| compound | space group | system | method | remark | result |
|---|---|---|---|---|---|
| tetragonal Hf2PdAg3 | P4mm, tetragonal | Au substituting for Pd, 1 in 4 | HSE06 | - | DOS near EF (about ±0.4 eV) 0.286 states/eV per atom |
| L12 TaIr3 | Pm-3m | Rh substituting for Ir, 1 in 24 | GGA-PBEsol | - | DOS near EF (about ±0.4 eV) 0.415 states/eV per atom |
| tetragonal TiRh4Zn2Al | P4/mmm, tetragonal | Hf substituting for Ti, 1 in 4 | r²SCAN | - | DOS near EF (about ±0.4 eV) 0.239 states/eV per atom |
| L12 Ni3Si | - | Cu substituting for Ni, 1 in 24 | r²SCAN+rVV10 | - | DOS near EF (about ±0.4 eV) 0.521 states/eV per atom |
| trigonal TaSn3S2Se6 | P3m1, trigonal | neutral Se on the Sn site (site 3 of 3), 48-atom cell | HSE06+D3(BJ) | - | DOS near EF (about ±0.4 eV) 0.164 states/eV per atom |
| WVS3Te | P3m1 | As substituting for S (site 5 of 6), 1 in 18 | rMS-RPBEl | - | DOS near EF (about ±0.4 eV) 0.296 states/eV per atom; spin polarization P close to the Fermi level -15.13 %; total magnetization of the cell 2.768 μB; maximum atom-resolved spin moment 0.895 μB |
| Mg4RhNi | I422 | neutral Mg vacancy, 24-atom cell | r²SCAN | - | DOS near EF (about ±0.4 eV) 0.465 states/eV per atom |
| FeNi2InC | P4/mmm | neutral In-on-Fe antisite, 30-atom cell | r²SCAN | not the ground state | DOS near EF (about ±0.4 eV) 0.379 states/eV per atom; spin polarization P close to the Fermi level -1.62 %; total magnetization of the cell 10.2 μB; maximum atom-resolved spin moment 2.293 μB |
| MgSc2In | P4/mmm | Zn substituting for In, 1 in 8 | HISS | - | DOS near EF (about ±0.4 eV) 0.466 states/eV per atom |
| tetragonal Rh2AgSe4 | I41/amd, tetragonal | neutral Ag on the Rh site, 28-atom cell | GGA-PBEsol | - | DOS near EF (about ±0.4 eV) 0.538 states/eV per atom |
| tetragonal TaRuRh2 | P4/mmm, tetragonal | - | GGA-PBEsol | - | DOS near EF (about ±0.4 eV) 0.766 states/eV per atom |
| MgLaAg2 | P63/mmc | Au substituting for Ag, 1 in 16 | r²SCAN | - | DOS near EF (about ±0.4 eV) 0.691 states/eV per atom |